Crystal & Case & Theory & Remark & Result \\
\hline
SnO2 (P42/mnm) with Bi on 2.08% of the Sn sites (5.7×10²⁰ cm⁻³) & periodic array of neutral dopants, at the undoped r2SCAN lattice, no spin-orbit coupling & TASK on r2SCAN geometries & not checked against measurements; the conduction band edge is ill-defined & shift on doping of the lowest level into which the conduction band edge splits (minority spin) -0.689 eV; spectral weight of the lowest level into which the conduction band edge splits (minority spin) 44 %; shift on doping of the second-lowest level into which the conduction band edge splits (minority spin) 0.438 eV; spectral weight of the second-lowest level into which the conduction band edge splits (minority spin) 54 % \\
3C-SiC (F-43m) with In on 1.56% of the C sites (7.6×10²⁰ cm⁻³) & periodic array of neutral dopants, at the undoped r2SCAN lattice, no spin-orbit coupling & LAK on r2SCAN geometries & not checked against measurements & shift on doping of the lowest level into which the conduction band edge splits (minority spin) -0.196 eV; spectral weight of the lowest level into which the conduction band edge splits (minority spin) 31 %; shift on doping of the second-lowest level into which the conduction band edge splits (minority spin) 0.077 eV; spectral weight of the second-lowest level into which the conduction band edge splits (minority spin) 65 % \\
bulk InAs (F-43m) in which 3.12% of the indium sites are occupied by carbon (impurity density 5.6×10²⁰ cm⁻³) & periodic array of neutral dopants, at the undoped r2SCAN+rVV10 lattice, no spin-orbit coupling & LAK on r2SCAN geometries & not checked against measurements; its carriers are neither clearly free nor bound; the conduction band edge is ill-defined & shift on doping of the lowest level into which the conduction band edge splits -0.506 eV; spectral weight of the lowest level into which the conduction band edge splits 60 %; shift on doping of the second-lowest level into which the conduction band edge splits 0.564 eV; spectral weight of the second-lowest level into which the conduction band edge splits 33 % \\
heavily Sb-doped ZnO (P6₃mc) at a doping level of 5.9×10²⁰ cm⁻³ (1.39% of Zn replaced) & periodic array of neutral dopants, at the undoped r2SCAN lattice, site symmetry 3m, no spin-orbit coupling & r2SCAN & not checked against measurements; another form is close in energy, and other methods may prefer it & shift on doping of the lowest level into which the conduction band edge splits -0.863 eV; spectral weight of the lowest level into which the conduction band edge splits 32 %; shift on doping of the second-lowest level into which the conduction band edge splits 0.319 eV; spectral weight of the second-lowest level into which the conduction band edge splits 67 % \\
InGaZnO4 (R3m) containing 3.1×10²¹ cm⁻³ of Sb_Zn defects (25% of Zn sites) & crystal with Ga and Zn in separate layers, periodic array of neutral dopants, at the undoped r2SCAN lattice, site symmetry m, no spin-orbit coupling & r2SCAN & not checked against measurements; its carriers are neither clearly free nor bound; the conduction band edge is ill-defined & shift on doping of the lowest level into which the conduction band edge splits -1.378 eV; spectral weight of the lowest level into which the conduction band edge splits 51 %; shift on doping of the second-lowest level into which the conduction band edge splits 0.938 eV; spectral weight of the second-lowest level into which the conduction band edge splits 44 % \\
3C-SiC (F-43m) with Al on 3.12% of the C sites (1.5×10²¹ cm⁻³) & periodic array of neutral dopants, at the undoped r2SCAN lattice, no spin-orbit coupling & TASK on r2SCAN geometries & not checked against measurements & shift on doping of the lowest level into which the conduction band edge splits (minority spin) -0.098 eV; spectral weight of the lowest level into which the conduction band edge splits (minority spin) 29 %; shift on doping of the second-lowest level into which the conduction band edge splits (minority spin) 0.100 eV; spectral weight of the second-lowest level into which the conduction band edge splits (minority spin) 66 % \\
3C-SiC (F-43m) containing 3.0×10²¹ cm⁻³ of substitutional Bi_C (6.25% of the C sublattice) & periodic array of neutral dopants, at the undoped r2SCAN lattice, no spin-orbit coupling & HSE06 on r2SCAN geometries & not checked against measurements; its carriers are neither clearly free nor bound; the conduction band edge is ill-defined & shift on doping of the lowest level into which the conduction band edge splits -1.443 eV; spectral weight of the lowest level into which the conduction band edge splits 30 %; shift on doping of the second-lowest level into which the conduction band edge splits 0.197 eV; spectral weight of the second-lowest level into which the conduction band edge splits 64 % \\
Te-doped 4H-SiC (P6₃mc, 1.0×10²¹ cm⁻³, 2.08% of C sites substituted) & periodic array of neutral dopants, site beside 4 Si (hexagonal), at the undoped r2SCAN lattice, site symmetry m, no spin-orbit coupling & r2SCAN & not checked against measurements; another form is close in energy, and other methods may prefer it; the conduction band edge is ill-defined & shift on doping of the lowest level into which the conduction band edge splits -1.037 eV; spectral weight of the lowest level into which the conduction band edge splits 15 %; shift on doping of the second-lowest level into which the conduction band edge splits -0.145 eV; spectral weight of the second-lowest level into which the conduction band edge splits 14 %; shift on doping of the third-lowest level into which the conduction band edge splits -0.032 eV; spectral weight of the third-lowest level into which the conduction band edge splits 54 % \\
Sb-substituted R3m InGaZnO4 (Ga-site fraction 4%, dopant density 4.9×10²⁰ cm⁻³) & crystal with Ga and Zn in separate layers, periodic array of neutral dopants, at the undoped r2SCAN lattice, no spin-orbit coupling & r2SCAN & not checked against measurements; the conduction band edge is ill-defined & shift on doping of the lowest level into which the conduction band edge splits -0.449 eV; spectral weight of the lowest level into which the conduction band edge splits 61 %; shift on doping of the second-lowest level into which the conduction band edge splits 0.510 eV; spectral weight of the second-lowest level into which the conduction band edge splits 39 % \\
bulk SiGe (F-43m) in which 0.926% of the silicon sites are occupied by nitrogen (impurity density 2.2×10²⁰ cm⁻³) & ordered alloy, periodic array of neutral dopants, at the undoped r2SCAN lattice, no spin-orbit coupling & LAK on r2SCAN geometries & not checked against measurements & shift on doping of the lowest level into which the conduction band edge splits (minority spin) 0.000 eV; spectral weight of the lowest level into which the conduction band edge splits (minority spin) 49 %; shift on doping of the second-lowest level into which the conduction band edge splits (minority spin) 0.044 eV; spectral weight of the second-lowest level into which the conduction band edge splits (minority spin) 44 % \\
As-doped Ge (Fd-3m, 3.4×10²⁰ cm⁻³, 0.781 at.% substitutional As) & periodic array of neutral dopants, at the undoped r2SCAN lattice, no spin-orbit coupling, conduction band edge taken at L & TASK on r2SCAN geometries & not checked against measurements & shift on doping of the lowest level into which the conduction band edge splits -0.286 eV; spectral weight of the lowest level into which the conduction band edge splits 11 %; shift on doping of the second-lowest level into which the conduction band edge splits -0.068 eV; spectral weight of the second-lowest level into which the conduction band edge splits 10 %; shift on doping of the third-lowest level into which the conduction band edge splits -0.025 eV; spectral weight of the third-lowest level into which the conduction band edge splits 74 % \\
2H-phase WS2 (P63/mmc) with 6.25% substitution of N for S (dopant density 2.3×10²¹ cm⁻³) & bulk layered crystal, periodic array of neutral dopants, at the undoped r2SCAN+rVV10 lattice, no spin-orbit coupling & HSE06 on r2SCAN+rVV10 geometries & not checked against measurements; its carriers are neither clearly free nor bound & shift on doping of the lowest level into which the conduction band edge splits 0.074 eV; spectral weight of the lowest level into which the conduction band edge splits 39 %; shift on doping of the second-lowest level into which the conduction band edge splits 0.224 eV; spectral weight of the second-lowest level into which the conduction band edge splits 23 %; shift on doping of the third-lowest level into which the conduction band edge splits 0.328 eV; spectral weight of the third-lowest level into which the conduction band edge splits 22 % \\
Bi-doped Si (Fd-3m, 2.3×10²⁰ cm⁻³, 0.463 at.% substitutional Bi) & periodic array of neutral dopants, at the undoped r2SCAN lattice, no spin-orbit coupling & LAK on r2SCAN geometries & not checked against measurements & shift on doping of the lowest level into which the conduction band edge splits -0.057 eV; spectral weight of the lowest level into which the conduction band edge splits 46 %; shift on doping of the second-lowest level into which the conduction band edge splits -0.013 eV; spectral weight of the second-lowest level into which the conduction band edge splits 50 % \\
In-doped Ge (Fd-3m, 2.0×10²⁰ cm⁻³, 0.463 at.% substitutional In) & periodic array of neutral dopants, at the undoped r2SCAN lattice, no spin-orbit coupling, conduction band edge taken at L & r2SCAN & not checked against measurements & shift on doping of the lowest level into which the conduction band edge splits 0.011 eV; spectral weight of the lowest level into which the conduction band edge splits 75 %; shift on doping of the second-lowest level into which the conduction band edge splits 0.055 eV; spectral weight of the second-lowest level into which the conduction band edge splits 24 % \\
β-Ga2O3 (C2/m) with W on 2.5% of the Ga sites (9.5×10²⁰ cm⁻³) & periodic array of neutral dopants, site beside 6 O, at the undoped r2SCAN lattice, no spin-orbit coupling & r2SCAN & not checked against measurements; dopant states pin the Fermi level, so the carrier count is an estimate & shift on doping of the lowest level into which the conduction band edge splits (majority spin) -0.093 eV; spectral weight of the lowest level into which the conduction band edge splits (majority spin) 30 %; shift on doping of the second-lowest level into which the conduction band edge splits (majority spin) 0.093 eV; spectral weight of the second-lowest level into which the conduction band edge splits (majority spin) 67 % \\
3C-SiC (F-43m) containing 3.0×10²¹ cm⁻³ of substitutional P_C (6.25% of the C sublattice) & periodic array of neutral dopants, at the undoped r2SCAN lattice, no spin-orbit coupling & TASK on r2SCAN geometries & not checked against measurements & shift on doping of the lowest level into which the conduction band edge splits -0.715 eV; spectral weight of the lowest level into which the conduction band edge splits 32 %; shift on doping of the second-lowest level into which the conduction band edge splits -0.047 eV; spectral weight of the second-lowest level into which the conduction band edge splits 66 % \\